Simulation summary

Pd6InAs in P4/mmm was studied in r²SCAN, where its absorption cross section per unit volume of a small sphere in water from 400 to 700 nm equals 12 μm²/μm³ and its absorption cross section per unit volume of a small sphere in water from 700 to 1350 nm equals 3.1 μm²/μm³.

cubic rubidium strontium cadmium fluoride (Rb₄SrCd₃F₁₂) in #229 was studied in r²SCAN, where its η_Q(Cd) equals 0.00.

monoclinic ZnMnTi(PO₄)₃ in #9 was studied in r2SCAN+U, where its zz component of the Zn electric-field-gradient tensor in its principal axis system equals 3.01 ×10²¹ V/m², its η_Q(Zn) equals 0.99, its modulus of the zinc nuclear quadrupole coupling e²Qq/h equals 8.88 MHz, its highest ν_NQR(Zn) equals 2.36 MHz, its zz component of the Mn electric-field-gradient tensor in its principal axis system equals -7.69 ×10²¹ V/m² and its η_Q(Mn) equals 0.35.

cubic yttrium nickel phosphide (Y₁₂Ni₆P) in #204 was studied in r²SCAN, where its ε_2 at 0.5 eV excluding the intraband (Drude) term equals 37, its ε_2 at 0.75 eV excluding the intraband (Drude) term equals 48, its ε_2 at 1 eV excluding the intraband (Drude) term equals 35, its ε_2 at 1.25 eV excluding the intraband (Drude) term equals 33, its ε_2 at 1.5 eV excluding the intraband (Drude) term equals 18 and its ε_2 at 2 eV excluding the intraband (Drude) term equals 17.